First-principles data

PtCuSr3O6 (C2/c) | r2SCAN and HSE06 | strongest infrared line 514 cm-1 | strongest infrared line's intensity 888 km/mol | total infrared intensity 5813 km/mol | highest polar longitudinal frequency 632 cm-1